ordered NbAs0.125P0.875 [Cmm2] by r2SCAN+SOC -> electronic density of states near the Fermi level (within about 0.4 eV) 0.227 states/eV per atom
Ag2SrGeSi [Fmm2] by LDA -> electronic density of states near the Fermi level (within about 0.4 eV) 0.322 states/eV per atom
SnGe8Pb3 [Pmm2] by v2-sregTM -> electronic density of states near the Fermi level (within about 0.4 eV) 0.163 states/eV per atom
inverse perovskite InSc3N by r2SCAN -> electronic density of states near the Fermi level (within about 0.4 eV) 0.457 states/eV per atom
AgGeSiAs3 [P1] by PBEsol -> electronic density of states near the Fermi level (within about 0.4 eV) 0.182 states/eV per atom, highest zone-center phonon frequency of the computed cell 382.8 cm⁻¹
ordered In0.5Ga1.5AsN [Pm] by r2SCAN+D4 -> electronic density of states near the Fermi level (within about 0.4 eV) 0.075 states/eV per atom
YScSeS [Pm] by SCAN -> electronic density of states near the Fermi level (within about 0.4 eV) 0.388 states/eV per atom
CrV2Nb3 [P2/m] by r2SCAN -> electronic density of states near the Fermi level (within about 0.4 eV) 1.327 states/eV per atom
germanium carbide [Ama2] by HISS -> electronic density of states near the Fermi level (within about 0.4 eV) 0.166 states/eV per atom, highest zone-center phonon frequency of the computed cell 1426 cm⁻¹
ordered ReS1.25Se0.75 [P3m1], constrained to the W4S5Se3 lattice by rVV10+SOC (remark: doubtful) -> electronic density of states near the Fermi level (within about 0.4 eV) 0.870 states/eV per atom, largest atomic spin magnetic moment 0.071 μB, maximum on-site orbital magnetic moment (absolute value) 0.015 μB
AuMoTa [Cmmm] by rSCAN -> electronic density of states near the Fermi level (within about 0.4 eV) 0.628 states/eV per atom
PbNi2O4 [Fd-3m] by r2SCAN+rVV10 -> electronic density of states near the Fermi level (within about 0.4 eV) 0.228 states/eV per atom, spin polarisation of the electronic states near the Fermi level 63.86 %, largest atomic spin magnetic moment 1.634 μB
PbGeSi [P-1] by HSE06 -> electronic density of states near the Fermi level (within about 0.4 eV) 0.063 states/eV per atom
PdMnFe6B4 [Amm2] by HISS -> electronic density of states near the Fermi level (within about 0.4 eV) 0.233 states/eV per atom, spin polarisation of the electronic states near the Fermi level 2.35 %, largest atomic spin magnetic moment 3.656 μB, mixing enthalpy with respect to Fmm2 Fe3MnB2 and Fmm2 Fe3PdB2 -20.12 meV atom⁻¹
ZnAl2Fe9 [P-3m1] by PBEsol+SOC -> electronic density of states near the Fermi level (within about 0.4 eV) 0.794 states/eV per atom, largest atomic spin magnetic moment 2.382 μB, maximum on-site orbital magnetic moment (absolute value) 0.060 μB
ZrAlB4 [Pmmm], 1 + 1 superlattice by HISS -> electronic density of states near the Fermi level (within about 0.4 eV) 0.116 states/eV per atom